DFT results

Q: What does LAK with a full core hole on r²SCAN geometries give for an O atom (neighbours Ga at 1.88 Å (which has 4 O), Ga at 1.92 Å (3 O), Zn at 1.98 Å (4 O), Zn at 2.19 Å (4 O); 2.12 Å from the defect) at an O vacancy (charge 0; the missing O was bonded to 1 In, 1 Ga and 1 Zn; nearest metals Ga at 1.5 Å, Zn at 1.8 Å, In at 1.8 Å, In at 3.4 Å and Zn at 3.4 Å) in a-InGaZnO4 (cooling rate 3 K/ps) (broadened by 1 eV, energy scale aligned to the experimental peak of ZnO) (remark: not checked against measurements; a learned potential made the glass)?
A: The O K-edge σ_abs at peak 1 of 2 is 1.04 Mb and the peak absorption cross section at the oxygen K edge (2nd peak out of 2) is 0.66 Mb.